According to TASK, S on Si's site with added H near the interface of pseudomorphic Si0.75Ge0.25 on Si(001) (distance from interface 1 into the Si: 3.4 Å) (remark: one site in one model; the same calculation in HSE06 missed its lab check) has a transition level above valence band of Si0.75Ge0.25 (+1/0) of 0.65 eV.
According to TASK, a Si vacancy with added H near the interface of SiO2 on Si0.75Ge0.25(001) strained to Si (3.5 Å from interface 1 on the Si0.75Ge0.25 side) (remark: one site in one model; one charge is only metastable; the defect moves or rebonds away from this site; the same calculation in HSE06 missed its lab check) has a transition level above valence band of Si0.75Ge0.25 (+1/0) of -0.42 eV.